Li8SnGeO8 in Amm2
functional: DFT-HSE06
calculated band gap: 5.05 eV

hexagonal SrAg2Sn3 in P6/mmm, #191
functional: PBEsol+D3(BJ)
formation energy: -0.29 eV per atom

tetragonal Zr2Nb4TaMoGe4 in I4mm, #107
functional: DFT-HSE06
calculated band gap: 0.00 eV

Sr2SiCN4 in C2/m
functional: DFT-PBEsol
electron effective mass: 0.57 electron masses

tetragonal TiRh6Ga in P4/mmm, #123
functional: PET-OMat-S (machine-learned potential)
volume: 14.2 Å³ per atom

orthorhombic Pt5Ni3 in Cmmm, #65
functional: EAM (force field)
remark: without LO-TO splitting
highest zone-center phonon: 227 cm⁻¹

trigonal Hf3Ti2Se9Te in P3m1, #156, at a pressure of 1.5 GPa
functional: rev-vdW-DF2
density of states within about 0.4 eV of the Fermi level: 0.272 states/eV per atom

tetragonal copper niobium selenide in I-42m, #121
functional: PET-OMAD-S (machine-learned potential)
shear modulus (Hill average): 14.61 GPa
Young's modulus (Hill average): 41.17 GPa
elastic constant C11: 88.96 GPa
elastic constant C12: 69.29 GPa
elastic constant C13: 67.68 GPa
elastic constant C33: 88.76 GPa

CuPbMg2O4 in Pmm2, on the lattice of CdPbMg2O4
functional: rev-vdW-DF2
magnetic moment: 0.09 μB per atom

anti-CdI2-type ditantalum carbide, shear strain of +2.25% between the [1-100] and [0001] directions
functional: MS2
remark: doubtful: the k-mesh, or the interpolation on it, may be too coarse
density of states within about 0.2 eV of the Fermi level: 0.240 states/eV per atom

hexagonal UV2 in P6/mmm, #191
functional: MS-PBEl
volume: 16.1 Å³ per atom

CrAsS4 in C2/m, started as C2/m (form 2)
functional: PBEsol+SOC
magnetic moment: 0.38 μB per atom

cubic MgLa3O in Pm-3m, #221, at a pressure of 1 GPa
functional: DFT-PBEsol
volume: 25.3 Å³ per atom

hexagonal lead sulphide in P6_3mc, #186, -1% (0001) biaxial strain
functional: r2SCAN0
calculated smallest direct gap: 1.738 eV
observed: unstrained PbS (rocksalt, Fm-3m): smallest direct gap = 0.41 eV (300 K)

tetragonal uranium nitride bromide in P4/nmm, #129
functional: r2SCAN+D3(BJ)
largest spin moment on one atom: 1.615 μB

monoclinic arsenic dioxide in C2/m, #12
functional: r2SCAN+D3(BJ)
calculated smallest direct gap: 3.014 eV

triclinic C7H10O5 in P1, #1, at a pressure of 1 GPa
functional: PBEsol+D3(BJ)
calculated band gap: 4.61 eV

rhombohedral Hf5C3P2 in R-3m, #166
functional: vdW-DF-cx
density of states within about 0.2 eV of the Fermi level: 0.312 states/eV per atom

rhombohedral cadmium zirconate in R-3c, #167
functional: N12
calculated band gap: 2.67 eV

tetragonal CaCoPdGe2 in I-4m2, #119
functional: PET-OMat-S (machine-learned potential)
remark: without LO-TO splitting
highest zone-center phonon: 246 cm⁻¹

SrCuSF in P4/nmm, -3.6% uniaxial strain along [001]
functional: MS2
onset of strong absorption (10 per μm): 3.053 eV
reflectance at 589 nm: 19.53 %
refractive index at 589 nm: 2.583
extinction coefficient at 589 nm: 0.043
refractive index at 193 nm: 2.172
extinction coefficient at 193 nm: 0.832

orthorhombic Ba2CdS3 in Pnma, #62, shear strain of +5.4% between the [100] and [001] directions
functional: PET-MAD-S 1.6 (machine-learned potential)
energy relative to the unstrained cell: 6.440 meV/atom
shear stress: 1.334 GPa

monoclinic Hf3TiRh4As4 in Pm, #6
functional: PET-OMat-S (machine-learned potential)
shear modulus (Hill average): 70.98 GPa
Young's modulus (Hill average): 188.1 GPa
Poisson's ratio (Hill average): 0.325
longitudinal speed of sound in a polycrystal: 4.965 km/s
transverse speed of sound in a polycrystal: 2.530 km/s
elastic Debye temperature: 333.9 K

GdPdSn in P-62m
functional: MACE-MPA-0 (machine-learned potential)
shear modulus (Hill average): 35.64 GPa
Young's modulus (Hill average): 94.91 GPa
elastic constant C11: 142.7 GPa
elastic constant C12: 63.74 GPa
elastic constant C13: 81.29 GPa
elastic constant C33: 109.0 GPa

monoclinic Sc6TeSe4 in C2/m, #12, at the lattice parameters of Sc6TeS4
functional: HISS
density of states within about 0.4 eV of the Fermi level: 0.362 states/eV per atom

Pb2Zn3S5 in R3m, at 1.5 GPa
functional: TASK
calculated smallest direct gap: 2.076 eV

BeHg2Se2Te in P3m1
functional: MACE-MPA-0 (machine-learned potential)
bulk modulus: 47 GPa

Cs3Rb2AuBiSb in R3m
functional: DFT-r2SCAN
electron effective mass: 0.20 electron masses

CrGaBr2F in P4/mmm, spins alternating (001) planes
functional: TASK
magnetic moment: 0.00 μB per atom

monoclinic Ta2Nb4As3P3 in Cm, #8
functional: DFT-HSE06
calculated band gap: 0.00 eV

monoclinic Ta4Pd3Au in Pm, #6, -0.5% (100) biaxial strain
functional: DFT-r2SCAN
volume: 16.7 Å³ per atom

MoTe2, sheet
functional: rSCAN
work function: 4.76 eV